DFT results

## bare Ru(0001), surface Ru atom (bonded to 9 Ru, and to I of the adsorbate; level with the adsorbate-free surface's top heavy atom) beside intact adsorbed HI, coverage 0.99 per nm²
r²SCAN+rVV10 results
remark: at best metastable, as a reacted form is lower
shortest bond length Ru-Ru: 2.60 Å
longest bond length Ru-Ru: 2.74 Å
bond length Ru-I (to the adsorbate): 2.67 Å

## C16 copper dialuminide, substitutional P on the Cu site
r2SCAN results
remark: not checked against measurements
relaxation volume: 3.8 Å³
slope of the formation energy with tensile biaxial strain in the (001) plane: 29 meV/%
slope of the formation energy with tensile strain under uniaxial stress along [100]: 9 meV/%